{"compound": "In-Ga-Zn oxide (amorphous, 3:2:1 metal atomic ratio)", "system": "In atom (bonded to 6 O at 2.16 to 2.29 Å), defect-free, melt-quenched sample 3", "method": "LAK on r²SCAN geometries", "remark": "such values missed their lab check, which had only other elements; a learned potential made the glass", "¹¹⁵In NQCC (C_Q) [MHz]": -159}
{"compound": "In-Ga-Zn oxide (amorphous, 10:1:1 metal atomic ratio)", "system": "In atom (bonded to 6 O; 3.81 Å from the defect) at an O vacancy (charge +2; the missing O was bonded to 2 In and 2 Zn; nearest metals Zn at 2.2 Å, In at 2.3 Å, In at 2.5 Å, Zn at 2.5 Å and In at 3.4 Å)", "method": "r2SCAN", "remark": "such values missed their lab check, which had only other elements; a learned potential made the glass; the sign means little, as η is near 1", "¹¹⁵In NQCC (C_Q) [MHz]": -200, "asymmetry parameter η of the electric field gradient tensor": 0.96}
{"compound": "amorphous In-Zn-O with In:Zn = 5:1", "system": "In atom (bonded to 6 O at 2.07 to 2.42 Å), defect-free, melt-quenched sample 3", "method": "LAK on r²SCAN geometries", "remark": "such values missed their lab check, which had only other elements; a learned potential made the glass", "¹¹⁵In NQCC (C_Q) [MHz]": 142}
{"compound": "amorphous In-Ga-Zn oxide (In:Ga:Zn = 2:3:1)", "system": "In atom (bonded to 6 O at 2.07 to 2.36 Å) (the higher in coupling of 2 such), defect-free, quenched sample 6", "method": "r²SCAN with semicore states", "remark": "such values missed their lab check, which had only other elements; a learned potential made the glass; the sign means little, as η is near 1", "¹¹⁵In NQCC (C_Q) [MHz]": -236}
{"compound": "amorphous In-Zn-O with In:Zn = 1:3", "system": "In atom (with a share of the trapped electrons; neighbours O at 2.14, 2.18, 2.26 and 2.41 Å; nearest metal In at 2.93 Å; 2.09 Å from the defect) at an O vacancy (charge 0; the missing O was bonded to 2 In and 1 Zn; nearest metals In at 2.0 Å, In at 2.1 Å, Zn at 2.6 Å, Zn at 2.8 Å and Zn at 3.4 Å)", "method": "LAK on r²SCAN geometries", "remark": "such values missed their lab check, which had only other elements; a learned potential made the glass; it may ionize in a larger cell", "¹¹⁵In NQCC (C_Q) [MHz]": 178, "asymmetry parameter η of the electric field gradient tensor": 0.77}
{"compound": "amorphous In-Ga-Zn oxide (In:Ga:Zn = 3:1:1)", "system": "In atom (bonded to 5 O; 3.87 Å from the defect) at interstitial H (charge -1; as H on metal; nearest metals In at 1.9 Å, In at 2.0 Å, Zn at 2.7 Å, Ga at 2.9 Å and In at 3.4 Å)", "method": "HSE06 on r²SCAN geometries", "remark": "such values missed their lab check, which had only other elements; a learned potential made the glass; usually not the lowest form at this charge", "¹¹⁵In NQCC (C_Q) [MHz]": 262}
{"compound": "amorphous In-Zn-O with In:Zn = 2:1", "system": "In atom (bonded to 5 O at 2.03 to 2.24 Å), defect-free, melt-quenched sample 6", "method": "LAK on r²SCAN geometries", "remark": "such values missed their lab check, which had only other elements; a learned potential made the glass", "¹¹⁵In NQCC (C_Q) [MHz]": -267}
{"compound": "amorphous In-Ga oxide (In:Ga = 1:1)", "system": "In atom (bonded to 5 O; 3.10 Å from the defect) at an O vacancy holding one H (charge -1; as H on metal; the missing O was bonded to 3 In and 1 Ga; nearest metals Ga at 1.9 Å, In at 2.4 Å, In at 2.6 Å, In at 2.7 Å and In at 3.1 Å)", "method": "LAK on r²SCAN geometries", "remark": "such values missed their lab check, which had only other elements; a learned potential made the glass; it may ionize in a larger cell; metals trap two of the electrons, and in HSE06 such forms are almost never as stable as charge +1; includes a lasting rearrangement of the glass", "¹¹⁵In NQCC (C_Q) [MHz]": 285}
{"compound": "amorphous In-Ga oxide (In:Ga = 2:1)", "system": "In atom (bonded to 6 O; to 5 O without the defect; 2.76 Å from the defect) at interstitial H (charge +1; as a hydroxyl; nearest metals In at 2.3 Å, In at 2.5 Å, In at 2.8 Å, In at 2.8 Å and In at 2.8 Å)", "method": "r2SCAN", "remark": "such values missed their lab check, which had only other elements; a learned potential made the glass", "¹¹⁵In NQCC (C_Q) [MHz]": 270, "asymmetry parameter η of the electric field gradient tensor": 0.29}
{"compound": "amorphous In-Ga oxide (In:Ga = 3:1)", "system": "In atom (bonded to 6 O at 2.08 to 2.60 Å), defect-free, quenched sample 5", "method": "r²SCAN with semicore states", "remark": "such values missed their lab check, which had only other elements; a learned potential made the glass", "¹¹⁵In NQCC (C_Q) [MHz]": -236}
{"compound": "In-Ga-Zn oxide (amorphous, 3:1:2 metal atomic ratio)", "system": "In atom (bonded to 6 O; 3.85 Å from the defect) at an O vacancy with one H 3.6 Å away (charge -1; as H on metal; the missing O was bonded to 3 In and 1 Ga; the metals nearest to the vacant site are Zn at 1.5 Å, Ga at 1.6 Å, In at 2.5 Å, Zn at 2.8 Å and Zn at 3.5 Å)", "method": "HSE06 on r²SCAN geometries", "remark": "such values missed their lab check, which had only other elements; a learned potential made the glass; it may ionize in a larger cell; metals trap two of the electrons, and in HSE06 such forms are almost never as stable as charge +1", "¹¹⁵In NQCC (C_Q) [MHz]": -261}
{"compound": "amorphous In-Ga-Zn oxide (In:Ga:Zn = 4:2:3)", "system": "In atom (bonded to 5 O; 3.19 Å from the defect) at an O vacancy holding one H (charge -1; as H on metal; the missing O was bonded to 1 In, 1 Ga and 2 Zn; nearest metals Ga at 1.7 Å, Zn at 1.9 Å, Zn at 1.9 Å, In at 2.6 Å and Ga at 3.2 Å)", "method": "r2SCAN", "remark": "such values missed their lab check, which had only other elements; a learned potential made the glass; metals trap two of the electrons, and in HSE06 such forms are almost never as stable as charge +1", "¹¹⁵In NQCC (C_Q) [MHz]": 255, "asymmetry parameter η of the electric field gradient tensor": 0.70}
{"compound": "amorphous In-Zn-O with In:Zn = 1:2", "system": "In atom (bonded to 6 O at 2.08 to 2.59 Å), defect-free, melt-quenched sample 4", "method": "LAK on r²SCAN geometries", "remark": "such values missed their lab check, which had only other elements; a learned potential made the glass", "¹¹⁵In NQCC (C_Q) [MHz]": -292}
{"compound": "In-Ga-Zn oxide (amorphous, 2:1:1 metal atomic ratio)", "system": "In atom (neighbours O at 2.12, 2.14, 2.15, 2.26 and 2.29 Å; H at 1.87 Å; nearest metal Zn at 2.86 Å; 1.87 Å from the defect) at an O vacancy holding one H (charge -1; as H on metal; the missing O was bonded to 3 In and 1 Zn; nearest metals In at 1.8 Å, In at 2.1 Å, Zn at 2.2 Å, In at 2.3 Å and Ga at 3.2 Å)", "method": "LAK on r²SCAN geometries", "remark": "such values missed their lab check, which had only other elements; a learned potential made the glass; it may ionize in a larger cell; metals trap two of the electrons, and in HSE06 such forms are almost never as stable as charge +1", "¹¹⁵In NQCC (C_Q) [MHz]": 210, "asymmetry parameter η of the electric field gradient tensor": 0.23}
{"compound": "amorphous In-Zn-O with In:Zn = 1:1", "system": "In atom (bonded to 5 O at 2.04 to 2.22 Å), defect-free, melt-quenched sample 6", "method": "LAK on r²SCAN geometries", "remark": "such values missed their lab check, which had only other elements; a learned potential made the glass", "¹¹⁵In NQCC (C_Q) [MHz]": -269}
{"compound": "amorphous InGaZnO4", "system": "In atom (bonded to 6 O; 3.61 Å from the defect) at an O vacancy holding one H (charge -1; as H on metal; the missing O was bonded to 2 Ga and 1 Zn; nearest metals Ga at 1.4 Å, Zn at 1.9 Å, Ga at 2.3 Å, Ga at 3.0 Å and Zn at 3.4 Å)", "method": "LAK on r²SCAN geometries", "remark": "such values missed their lab check, which had only other elements; a learned potential made the glass; it may ionize in a larger cell; metals trap two of the electrons, and in HSE06 such forms are almost never as stable as charge +1", "¹¹⁵In NQCC (C_Q) [MHz]": 241}
{"compound": "In-Ga-Zn oxide (amorphous, 4:1:1 metal atomic ratio)", "system": "In atom (bonded to 6 O; 3.73 Å from the defect) at interstitial H (charge -1; as H on metal; nearest metals Zn at 1.6 Å, In at 1.9 Å, Ga at 2.8 Å, In at 2.9 Å and Ga at 3.0 Å)", "method": "LAK on r²SCAN geometries", "remark": "such values missed their lab check, which had only other elements; a learned potential made the glass; usually not the lowest form at this charge; includes a lasting rearrangement of the glass; the sign means little, as η is near 1", "¹¹⁵In NQCC (C_Q) [MHz]": -109}
{"compound": "In-Ga-Zn oxide (amorphous, 5:1:3 metal atomic ratio)", "system": "In atom (bonded to 6 O; 3.91 Å from the defect) at an O vacancy holding one H (charge -1; as H on metal; the missing O was bonded to 2 In and 2 Zn; nearest metals In at 1.7 Å, In at 2.0 Å, Zn at 2.3 Å, Zn at 2.9 Å and Ga at 3.6 Å)", "method": "r2SCAN", "remark": "such values missed their lab check, which had only other elements; a learned potential made the glass; it may ionize in a larger cell; metals trap two of the electrons, and in HSE06 such forms are almost never as stable as charge +1", "¹¹⁵In NQCC (C_Q) [MHz]": -205, "asymmetry parameter η of the electric field gradient tensor": 0.66}
{"compound": "amorphous In-Ga-Zn oxide (In:Ga:Zn = 1:4:1)", "system": "In atom (bonded to 6 O at 2.14 to 2.44 Å), defect-free, quenched sample 3", "method": "r²SCAN with semicore states", "remark": "such values missed their lab check, which had only other elements; a learned potential made the glass", "¹¹⁵In NQCC (C_Q) [MHz]": 171}
{"compound": "amorphous In-Ga-O with In:Ga = 1:5", "system": "In atom (bonded to 5 O; 2.72 Å from the defect) at an O vacancy holding two H (charge +2; as one H on metal and a hydroxyl; the missing O was bonded to 3 Ga; nearest metals Ga at 1.9 Å, Ga at 2.2 Å, Ga at 2.3 Å, In at 3.5 Å and Ga at 3.7 Å)", "method": "LAK on r²SCAN geometries", "remark": "such values missed their lab check, which had only other elements; a learned potential made the glass", "¹¹⁵In NQCC (C_Q) [MHz]": 243}
{"compound": "amorphous In-Ga-O with In:Ga = 1:2", "system": "In atom (bonded to 5 O at 2.09 to 2.32 Å), defect-free, melt-quenched sample 5", "method": "r²SCAN with semicore states", "remark": "such values missed their lab check, which had only other elements; a learned potential made the glass; the sign means little, as η is near 1", "¹¹⁵In NQCC (C_Q) [MHz]": 219}
{"compound": "In-Ga-Zn oxide (amorphous, 2:1:3 metal atomic ratio)", "system": "In atom (bonded to 6 O; 2.81 Å from the defect) at interstitial H (charge +1; as a hydroxyl; nearest metals Zn at 2.6 Å, Ga at 2.8 Å, In at 2.8 Å, In at 2.8 Å and Ga at 2.9 Å)", "method": "r2SCAN", "remark": "such values missed their lab check, which had only other elements; a learned potential made the glass; includes a lasting rearrangement of the glass", "¹¹⁵In NQCC (C_Q) [MHz]": 166, "asymmetry parameter η of the electric field gradient tensor": 0.54}
{"compound": "In-Ga-Zn oxide (amorphous, 1:1:2 metal atomic ratio)", "system": "In atom (bonded to 6 O; 2.71 Å from the defect) at interstitial H (charge -1; as a hydroxyl; nearest metals Zn at 2.4 Å, In at 2.6 Å, In at 2.7 Å, Ga at 2.9 Å and Zn at 2.9 Å)", "method": "LAK on r²SCAN geometries", "remark": "such values missed their lab check, which had only other elements; a learned potential made the glass; it may ionize in a larger cell; metals trap two of the electrons, and in HSE06 such forms are almost never as stable as charge +1; includes a lasting rearrangement of the glass; the sign means little, as η is near 1", "¹¹⁵In NQCC (C_Q) [MHz]": -331}
{"compound": "In-Ga-Zn oxide (amorphous, 1:1:4 metal atomic ratio)", "system": "In atom (with a share of the trapped electrons; neighbours O at 2.08, 2.09 and 2.12 Å; nearest metal In at 2.77 Å; 3.54 Å from the defect) at interstitial H (charge -1; as a hydroxyl; nearest metals Zn at 2.5 Å, Zn at 2.5 Å, In at 2.7 Å, Zn at 2.7 Å and Zn at 2.8 Å)", "method": "LAK on r²SCAN geometries", "remark": "such values missed their lab check, which had only other elements; a learned potential made the glass; metals trap two of the electrons, and in HSE06 such forms are almost never as stable as charge +1; includes a lasting rearrangement of the glass", "¹¹⁵In NQCC (C_Q) [MHz]": -206, "asymmetry parameter η of the electric field gradient tensor": 0.64}
{"compound": "amorphous In2O3", "system": "In atom (bonded to 5 O at 2.00 to 2.18 Å), defect-free, quenched sample 7", "method": "r²SCAN with semicore states", "remark": "such values missed their lab check, which had only other elements; a learned potential made the glass", "¹¹⁵In NQCC (C_Q) [MHz]": 359}
{"compound": "amorphous In-Zn-O with In:Zn = 1:5", "system": "In atom (bonded to 4 O and 2 H; to 5 O without the defect; 1.92 Å from the defect) at an O vacancy holding two H (charge 0; as two H on metals; the missing O was bonded to 2 In and 2 Zn; nearest metals Zn at 1.9 Å, In at 2.2 Å, In at 2.5 Å, Zn at 2.7 Å and Zn at 3.6 Å)", "method": "r2SCAN", "remark": "such values missed their lab check, which had only other elements; a learned potential made the glass", "¹¹⁵In NQCC (C_Q) [MHz]": 215, "asymmetry parameter η of the electric field gradient tensor": 0.53}
{"compound": "In-Ga-Zn oxide (amorphous, 1:2:1 metal atomic ratio)", "system": "In atom (bonded to 6 O; 2.70 Å from the defect) at interstitial H (charge +1; as a hydroxyl; nearest metals Ga at 2.3 Å, Ga at 2.6 Å, In at 2.7 Å, Ga at 2.8 Å and In at 3.0 Å)", "method": "HSE06 on r²SCAN geometries", "remark": "such values missed their lab check, which had only other elements; a learned potential made the glass", "¹¹⁵In NQCC (C_Q) [MHz]": 229}
{"compound": "In-Ga-Zn oxide (amorphous, 2:1:2 metal atomic ratio)", "system": "In atom (bonded to 5 O; 3.04 Å from the defect) at interstitial H (charge -1; as a hydroxyl; nearest metals Zn at 2.4 Å, In at 2.5 Å, Zn at 2.6 Å, Zn at 3.0 Å and In at 3.0 Å)", "method": "HSE06 on r²SCAN geometries", "remark": "such values missed their lab check, which had only other elements; a learned potential made the glass; it may ionize in a larger cell; metals trap two of the electrons, and in HSE06 such forms are almost never as stable as charge +1; includes a lasting rearrangement of the glass", "¹¹⁵In NQCC (C_Q) [MHz]": 202}